- AuCrF6 (R-3), at 300 K: r²SCAN+U phonon frequency at which cumulative κ_lat reaches 50% of the total 46 cm-1, phonon frequency at which cumulative κ_lat reaches 90% of the total 89 cm-1
- Ba2TaO4 (I4/mmm): r2SCAN ωp (E ∥ a) 3.8 eV, Drude plasma energy ħω_p in the c direction 2.4 eV
- delta-FeAl3Si2 (Pbcn), evaluated at temperature T = 600 K: r2SCAN (remark: metallic, and in good metals electrons carry most of the heat; by r2SCAN, their part is 9.9 W/(m K) at 300 K; the lattice part leaves out scattering by electrons, so may be too high) phononic part of the thermal conductivity for heat flow along the crystallographic a axis 3.2 W/(m K), LTC along the b-axis 3.1 W/(m K), κL along c 3.1 W/(m K)
- LaPtIn (P-62m): PBEsol + spin-orbit coupling plasma frequency ωp 2.9 eV, ⟨v_F²⟩^(1/2) 0.34 ×10⁶ m/s, DOS at EF summed over both spin channels 0.67 per eV per atom, dimensionless electron–phonon coupling (EPC) strength λ 0.43, transport electron-phonon coupling constant 0.46, phonon energy at which the cumulative transport electron-phonon coupling reaches half its total 10 meV
- PdPtS2 (Pmmm): r²SCAN + spin-orbit coupling (remark: The undoped crystal's own electrons and holes change the coefficient by 10 μV/K or more up to 10¹⁹ per cm³ at 300 K, up to 10²⁰ at 600 K and up to 10²⁰ at 900 K, and the second set's often at heavier doping and lower temperature too. Those values hang on the gap, and on giving electrons and holes the same relaxation time. r2SCAN usually makes a gap too narrow. HSE06 gives these bands a gap of 0.96 eV) Seebeck coefficient at zero doping and 300 K with 1/τ(E) ∝ DOS(E) 12 uV/K, Seebeck coefficient at zero doping and 600 K with 1/τ(E) ∝ DOS(E) -117 uV/K, Seebeck coefficient at zero doping and 900 K with 1/τ(E) ∝ DOS(E) -135 uV/K
- Mn3B4 (Immm), evaluated at temperature T = 600 K: r2SCAN phonon frequency at which cumulative κ_lat reaches 50% of the total 131 cm-1, phonon frequency at which cumulative κ_lat reaches 90% of the total 211 cm-1
- AgB3O5 (Pna2_1): r2SCAN mean Ag on-site force constant 63 N/m, mean B on-site force constant 558 N/m, mean O on-site force constant 440 N/m
- Ga4SnSb2Te (I-42m): r²SCAN+rVV10 average phonon frequency of the Ga atoms 158 cm-1, average phonon frequency of the Sn atoms 130 cm-1, average phonon frequency of the Sb atoms 128 cm-1, average phonon frequency of the Te atoms 110 cm-1
- vanadium(IV) oxide (VO2) (Pbca): r²SCAN+U average phonon frequency of the V atoms 315 cm-1, average phonon frequency of the O atoms 448 cm-1
- EuFe2P2 (I4/mmm): r2SCAN (remark: may be too low, without LO-TO splitting) highest phonon frequency ω_max 374 cm-1
- AgFe(CO3)2 (R-3): r²SCAN+U and HSE06 electronic dielectric constant 3.74, ionic dielectric constant 6.49, refr. index 1.93, n_max − n_min 0.279, optical reflectivity at photon energies below Eg 0.101, electronic contribution to the polarizability 12.4 Å³ per formula unit
- copper(II) pyrovanadate (Cu2V2O7) (P-1), evaluated at temperature T = 300 K: r2SCAN upper cut-off frequency enclosing 50% of the integrated spectral thermal conductivity κ(ω) for 100 nm grains 63 cm-1, upper cut-off frequency enclosing 90% of the integrated spectral thermal conductivity κ(ω) for 100 nm grains 266 cm-1